an Al vacancy near the interface of Si3N4 on the polar faces of Al0.25Ga0.75N, 1.4 Å into the Al0.25Ga0.75N from interface 2, the N face, (000-1), of Al0.25Ga0.75N against Si3N4, at a site bonded to 4 N | hybrid DFT (HSE06) (remark: one site in one model; a metastable level; includes a wider rearrangement of the stack; a broken-symmetry spin state; this method missed its lab check) | vertical trap level above EV of Al₀.₂₅Ga₀.₇₅N, charge state +1 → 0 3.10 eV | Franck-Condon shift in the final state of the +1 → 0 charge transition 1.01 eV | vertical trap level above EV of Al₀.₂₅Ga₀.₇₅N, charge state 0 → +1 0.78 eV | Franck-Condon shift in the final state of the 0 → +1 charge transition 1.30 eV | ΔQ (+1/0) 4.7 amu^½ Å